First-principles data

crystal & symmetry & system & theory & remark & highest phonon wavenumber at q = 0 (without LO–TO splitting) [cm^-1] \\
\hline
3R-TaSe2 & R3m & +1.5% shear strain between [1-100] and [11-20] & rev-vdW-DF2 & without LO-TO splitting & 246 \\
Sn4GeS5 & R-3m & - & PBEsol & without LO-TO splitting & 233 \\
BiSbSe3 & P21/m & - & r2SCAN & without LO-TO splitting & 201 \\
Sb2Al3P5 & I-4m2 & at 3 GPa & LDA & without LO-TO splitting & 475 \\
CsAcSeTe & R3m & - & PET-OMat-S (machine-learned potential) & without LO-TO splitting & 125 \\
HfGeO4 & I41/a & +2.4% biaxial strain in the (001) plane & r2SCAN & without LO-TO splitting & 761 \\
HfPt2Se5Te & P3m1 & -2.4% biaxial strain in the (0001) plane, other dimensions held & rVV10 & without LO-TO splitting & 218 \\
Y6Zn3AlGa2 & Immm & +3.6% uniaxial strain along [001] & r2SCAN & without LO-TO splitting & 263 \\